rev-vdW-DF2 run on SiFI2(a) → SiI2(a) + F(a) on CoSi(100)-Co/Si (remark: not checked against measurements) finished: reaction energy with each species adsorbed separately = 0.17 eV
r2SCAN run on amorphous In-Zn-O with In:Zn = 1:2, In atom (bonded to 3 O and 2 H; to 5 O without the defect; 1.86 Å from the defect) at an O vacancy holding two H (charge 0; as two H on metals; the missing O was bonded to 4 In; nearest metals In at 2.3 Å, In at 2.6 Å, In at 2.6 Å, In at 2.8 Å and Zn at 3.0 Å) (remark: such values missed their lab check, which had only other elements; a learned potential made the glass) finished: ¹¹⁵In quadrupolar coupling constant C_Q = -189 MHz, EFG asymmetry parameter η = 0.73
transition-state theory on ωB97M-V//r2SCAN+rVV10 run on non-crystalline HfO2 with 6.7 surface OH groups per square nanometer, reaction C4H12NOSi* + H2 → C4H13NOSi + H* at a full inhibitor layer of bis(dimethylamino)dimethylsilane (bound by SiMe2(NMe2)2 + H* → SiC4H12N* + C2H7N; 1.7 per nm²), 1.19 nm² cell, gas at 10 Pa (remark: r2SCAN+rVV10 missed its lab check on layers' densities and losses; one patch of a glass that a learned potential made) finished: Arrhenius activation energy for reaction from the adsorbed state (250 °C) = 1.50 eV, log10(k/s⁻¹) from the adsorbed state at 250 °C = -5.7, log10 of the back-reaction rate constant in s⁻¹ at 250 °C = 7.2, Arrhenius activation energy of the gaseous product's desorption step, 250 °C = 1.48 eV, log10 k in s⁻¹ for the product desorption step at 250 °C = 5.0, log10 of the reactive sticking probability at 250 °C = -20.0
optB88-vdW//rev-vdW-DF2 run on reaction MoCl4* + Si* → MoCl3* + SiCl* on Si-terminated hexagonal MoSi2(10-11) (remark: this method puts whole depositions too far uphill; the surface itself rearranges) finished: reaction energy with each species adsorbed separately = -0.88 eV
r2SCAN run on amorphous In-Ga-Zn-O (In:Ga:Zn = 2:1:1), O atom (bonded to 2 In and 1 Ga; 3.67 Å from the defect) at interstitial H (charge -1; as a hydroxyl; nearest metals Zn at 2.1 Å, Zn at 2.3 Å, Ga at 2.3 Å, In at 2.7 Å and In at 3.0 Å) (remark: not checked against measurements; a learned potential made the glass; it may ionize in a larger cell; metals trap two of the electrons, and in HSE06 such forms are almost never as stable as charge +1; without the cell's charged background, about 0.2 eV higher per unit of positive charge; with the core hole its sign may differ) finished: O 1s binding energy shift without final-state effects, relative to the O average in the defect-free film = -0.48 eV, defect-induced initial-state shift in the O 1s binding energy of the same atom = -0.11 eV
r2SCAN+rVV10 run on zinc blende AlN with Lu on 4.17% of the cation sites, stress-free, one quasi-random Al46Lu2N48 cell finished: mean qB(Al) = 2.49 e, mean qB(Lu) = 1.91 e, mean qB(N) = -2.47 e
TASK on r2SCAN geometries run on 3C-SiC (F-43m) with Ga on 1.56% of the C sites (7.6×10²⁰ cm⁻³), periodic array of neutral dopants, at the undoped r2SCAN lattice, no spin-orbit coupling (remark: not checked against measurements) finished: calculated mean energy of the minority-spin Ga p level in the gap (above the valence band edge) = 1.25 eV, calculated bottom of the minority-spin Ga p level in the gap (above the valence band edge) = 0.88 eV, calculated top of the minority-spin Ga p level in the gap (above the valence band edge) = 1.51 eV, filling of the minority-spin Ga p level in the gap = 67 %, share on Ga of the minority-spin Ga p level in the gap = 31 %
scalar-relativistic r2SCAN run on isolated neutral Al–Mn diatomic system, lowest electronic state found, the interaction energy over the bare nuclei's repulsion (remark: not checked against measurements) finished: screening function φ(0.45 Å) = 0.0874, screening function φ(0.5 Å) = 0.0716, screening function φ(0.6 Å) = 0.0503, screening function φ(0.7 Å) = 0.0370, screening function φ(0.8 Å) = 0.0271, screening function φ(0.9 Å) = 0.0190
ωB97M-V/C-PCM//B3LYP-D4 run on the aqueous cleavage of the Si-O bond of Si(NHSiH3)(OSiH3)(OH)-OSiH3 (a cluster model of silicon oxynitride) by HF, 3 further explicit waters, etchant at 1 mol/L, associative path (remark: this method missed its lab check) finished: reactant-complex free energy at 25 °C, referenced to the free reactants = 36.5 kJ mol⁻¹, Gibbs free energy change at 25 °C from the separated reactants to transition state 1 (Si-F bond-forming step) = 65.3 kJ mol⁻¹, G(first intermediate, adduct) − G(separated reactants) at 25 °C = 55.9 kJ mol⁻¹, Gibbs free energy of the second intermediate (adduct) relative to the separated reactants at 25 °C = 43.9 kJ mol⁻¹, free energy of adduct intermediate IM3 with respect to the isolated reactants at 25 °C = 44.0 kJ mol⁻¹, free energy of the product complex with respect to the isolated reactants at 25 °C = 17.3 kJ mol⁻¹
LC-ωPBE-D3(BJ)/SMD//B3LYP-D4 run on Ge–O bond breaking by HF(aq) in the oxide of SiGe modeled as a GeF3-OSiH3 cluster, 3 further explicit waters, etchant at 1 mol/L, associative path (remark: this method missed its lab check; in ωB97M-V/SMD it lies below a neighboring minimum, so is no barrier from that side) finished: Gibbs energy ΔG of transition state 3 (hydrogen transfer step) with respect to infinitely separated reactants at 25 °C = -45.7 kJ mol⁻¹, relative Gibbs energy of TS4 (hydrogen transfer, 25 °C, separated reactants taken as zero) = -29.4 kJ mol⁻¹
PBE0-D3(BJ)//ωB97X-D3(BJ) run on the gas-phase dissociative ionization e⁻ + GeH(NH2)2 → Ge(NH2)2 + H⁺ + 2 e⁻ (remark: not checked against measurements) finished: thermochemical reaction threshold ΔE(0 K) = 14.84 eV
r2SCAN with HSE06 band edges run on bixbyite Y2O3, Cl_{i}, in the growth that favours it most, with chemical potentials relative to the elements of -1.2 eV for Cl (remark: a lower state may be missing; the guest may have taken a host atom's site; not checked against measurements) finished: ΔEf(q = +1) with the Fermi energy at the VBM = 1.88 eV, ΔEf(q = -1) with the Fermi energy at the VBM = 4.73 eV, defect formation energy at mid-gap = 1.90 eV
ωB97X-D3(BJ) run on gas-phase reaction HfCpCl3 + Si(OH)(OSiH3)3 → Hf(OSi(OSiH3)3)CpCl2 + HCl, second reactant: a molecular model of a lone silanol; surface modeled: silica finished: singlet TS entropy relative to isolated reactants (T = 298 K, p = 1 bar) = -234.8 J/(mol K), ZPVE term in the enthalpy barrier for the singlet channel with respect to infinitely separated reactants = -5.9 kJ mol⁻¹
LDA run on tetragonal HfO2 in P42/nmc with Ta at 12.5% of the cation sites and cation vacancies at 3.12% of the cation sites for charge neutrality, stress-free, one quasi-random Hf27Ta4O64 cell (remark: not checked against measurements; the tetragonal cell is distorted, and is tetragonal only on average) finished: shortest pseudocubic lattice parameter = 4.997 angstrom, pseudocubic lattice parameter bpc, with apc ≤ bpc ≤ cpc = 5.009 angstrom, longest pseudocubic lattice constant = 5.119 angstrom
ωB97M-V//ωB97X-D3(BJ) run on gas-phase dissociative electron attachment e⁻ + Ta(vinyl)Cl4 → Ta(vinyl)Cl3 + Cl⁻ (remark: not checked against measurements) finished: thermochemical reaction threshold ΔE(0 K) = 0.10 eV
PBEsol + Landauer transport run on the Si-terminated fluorite CoSi2(111) / CsCl-type IrAl(110) junction, listed from the bottom up, strained by up to 2.3%, each crystal's close-packed rows turned from the last one's by 9° (remark: the same calculation in r2SCAN missed its lab check on sharp joins of pure metals; an idealized interface) finished: AR = 5.05 fΩ m², average electron reflection probability R from the lower CoSi2 side = 83.0 %, average electron reflection probability on incidence from the upper IrAl = 57.8 %, Landauer–Büttiker conductance per unit area = 0.1393 ×10¹⁵ S/m²